Simulation summary

When cleavage through a sheet of interstitial H in the (110) plane of iron (Fe) (Im-3m) (H coverage 4.55 atoms nm⁻² or 1 per 4 primitive 1×1 cells, no net cell charge, cleavage through a 1.97 Å interlayer gap) is calculated with RPBE on rescaled PBEsol geometries (remark: not checked against measurements), the change in the rigid work of separation per H atom (from the pure crystal's) is -0.65 eV, the peak traction (in rigid separation, estimated at PBEsol's peak opening) is 29.9 GPa and the relative change in the peak traction (from the pure crystal's, estimated at PBEsol's peak opening) is -1.0 %.
We ran r2SCAN+rVV10 on r2SCAN geometries on cleavage through a sheet of interstitial H in the (10-10) plane of silicon nitride (Si3N4) (P63/m) (beta-Si3N4 lattice, H sheet density of 9.06 per nm², i.e. 2 per 2D primitive cell, cell with no net charge, parted where the atomic layers are 1.24 Å apart, both halves ending in Si) (remark: not checked against measurements; the guest affects this cut only indirectly) and found that its change in the rigid work of separation per H atom (from the pure crystal's) is 0.02 eV, its peak traction (in rigid separation, estimated at r2SCAN's peak opening) is 57.5 GPa and its relative change in the peak traction (from the pure crystal's, estimated at r2SCAN's peak opening) is 0.1 %.